Computed values

Crystal & Symmetry & Theory & Result & experiment \\
\hline
Na2CrO4·4H2O & P2_1/c & r2SCAN shifted to the HSE06 gap & RI (long-wavelength limit) 1.64; high-frequency dielectric constant 2.69; refractive index at 589 nm 1.68; long-wavelength birefringence 0.035; birefringence at a wavelength of 589 nm 0.036; Abbe number (ν_d) 22 & Na2CrO4(H2O)4 (phase not stated): refractive index 1.561 (at 589 nm, greatest principal value) \\
Sr2CaPt7B2 & R-3m & DFT-r2SCAN & mean atoms-in-molecules (AIM) basin volume for Sr 17.2 Å³; mean atoms-in-molecules (AIM) basin volume for Ca 12.3 Å³; mean atoms-in-molecules (AIM) basin volume for Pt 20.9 Å³; mean atoms-in-molecules (AIM) basin volume for B 6.3 Å³ & - \\